DFT results

Crystal	Space group	Case	Theory	Remark	Result
W4MoN5	P-6m2, #187	+1.6% (0001) biaxial strain, out-of-plane dimension fixed	DFT (PBEsol)	doubtful	electronic density of states near the Fermi level (within about 0.2 eV) 0.570 states/eV per atom; E_strained − E_unstrained 12.83 meV atom⁻¹
Hf2ZrCrN4	Pmm2, #25	-	DFT (PBEsol)	-	electronic density of states near the Fermi level (within about 0.2 eV) 0.414 states/eV per atom; spin polarization near EF 15.49 %; largest atomic spin magnetic moment 2.311 μB
AuAgAl	R3m, #160	+3.6% shear, axes [0001] and [11-20]	DFT (PBEsol)	-	electronic density of states near the Fermi level (within about 0.2 eV) 0.251 states/eV per atom; average vF 10.49 10⁵ m/s; E_strained − E_unstrained 2.486 meV atom⁻¹; stress in shear 1.423 GPa
WCTe	Cmc21, #36	-	PBE+D3(BJ)	-	electronic density of states near the Fermi level (within about 0.2 eV) 0.491 states/eV per atom
SrNdV2O5	P4/mmm, #123	-	DFT (PBEsol)	doubtful: the cells may be in different spin or electronic states, so their differences needn't come from the stated change	electronic density of states near the Fermi level (within about 0.2 eV) 1.097 states/eV per atom; spin polarization near EF 54.78 %
YNiO3	Pm-3m	at 3 GPa	rSCAN	-	electronic density of states near the Fermi level (within about 0.2 eV) 0.212 states/eV per atom
Ta2AsP	P-6m2	+3% uniaxial strain along [11-20], other dimensions held	DFT (PBE)	-	electronic density of states near the Fermi level (within about 0.2 eV) 0.160 states/eV per atom; average vF 3.615 10⁵ m/s
Cu2GePBi	P4mm, #99	-	WC	-	electronic density of states near the Fermi level (within about 0.2 eV) 0.338 states/eV per atom
Li2PtSb	F-43m, #216	-	DFT-LDA	-	electronic density of states near the Fermi level (within about 0.2 eV) 0.290 states/eV per atom; average vF 8.446 10⁵ m/s
Fe3NiB4	Cm, #8	-	DFT (PBE)	-	electronic density of states near the Fermi level (within about 0.2 eV) 0.626 states/eV per atom; spin polarization near EF -20.68 %; largest atomic spin magnetic moment 1.084 μB
Li2AuGe	F-43m, #216	at 3 GPa	DFT (r2SCAN)	-	electronic density of states near the Fermi level (within about 0.2 eV) 0.240 states/eV per atom; average vF 10.29 10⁵ m/s
InBSb2	P3m1	-	DFT (PBEsol)	-	electronic density of states near the Fermi level (within about 0.2 eV) 0.257 states/eV per atom; average vF 4.920 10⁵ m/s